Calculated properties

[r2SCAN meta-GGA] Fe5Ga(100) slab (space group C2/m), film thickness 3.4 Å: mean nearest-neighbour distance = 2.334 Å, geometric slab thickness excluding atomic radii = 2.725 Å, shortest interatomic distance = 2.247 Å
[r2SCAN meta-GGA] Mg6In2Ga (space group P-62m), (10-10) surface, 20.8 Å film: mean nearest-neighbour distance = 2.893 Å, geometric slab thickness excluding atomic radii = 19.06 Å, shortest interatomic distance = 2.786 Å
[r2SCAN meta-GGA] 1T-PdSe2(11-20) slab (space group P-3m1), film thickness 5.6 Å: mean nearest-neighbour distance = 2.459 Å, geometric slab thickness excluding atomic radii = 3.408 Å, shortest interatomic distance = 2.421 Å
[r2SCAN meta-GGA] Fe2CoNi2(10-11) slab (space group R-3m), film thickness 8.5 Å (remark: doubtful: the cells may differ in a second way, such as a distortion that only some of them made, so their differences needn't come from the stated change): mean nearest-neighbour distance = 2.388 Å, geometric slab thickness excluding atomic radii = 7.269 Å, shortest interatomic distance = 2.357 Å